DFT-r2SCAN run on amorphous InGaZnO₄ (a-InGaZnO₄), Ga atom (bonded to 4 O; 3.57 Å from the defect) at an O vacancy holding two H (charge 0; as two H on metals; the missing O was bonded to 2 In, 1 Ga and 1 Zn; nearest metals Ga at 2.1 Å, In at 2.2 Å, Zn at 2.3 Å, In at 2.5 Å and Zn at 3.2 Å) (remark: such values missed their lab check; a learned potential made the glass) finished: C_Q(⁷¹Ga) = -22.0 MHz, electric field gradient asymmetry parameter = 0.53
LAK on r²SCAN geometries run on In-Ga-Zn oxide (amorphous, 1:3:6 metal atomic ratio), Ga atom (bonded to 4 O; 3.77 Å from the defect) at an O vacancy holding one H (charge -1; as H on metal; the missing O was bonded to 1 Ga and 2 Zn; nearest metals Ga at 1.5 Å, Zn at 1.7 Å, Zn at 1.8 Å, Zn at 2.7 Å and Ga at 3.3 Å) (remark: such values missed their lab check; a learned potential made the glass; metals trap two of the electrons, and in HSE06 such forms are almost never as stable as charge +1) finished: C_Q(⁷¹Ga) = -18.3 MHz
DFT-r2SCAN run on In-Ga-Zn oxide (amorphous, 1:3:2 metal atomic ratio), Ga atom (bonded to 4 O at 1.79 to 1.84 Å), pristine structure from quench run 5 (remark: such values missed their lab check; a learned potential made the glass) finished: C_Q(⁷¹Ga) = 11.3 MHz, electric field gradient asymmetry parameter = 0.43
LAK on r²SCAN geometries run on Ga-Zn-O in the amorphous phase (Ga:Zn at. ratio 1:2), Ga atom (bonded to 4 O; 3.69 Å from the defect) at interstitial H (charge +1; as a hydroxyl; nearest metals Ga at 2.4 Å, Zn at 2.5 Å, Zn at 2.6 Å, Ga at 2.8 Å and Zn at 3.1 Å) (remark: such values missed their lab check; a learned potential made the glass) finished: C_Q(⁷¹Ga) = 17.8 MHz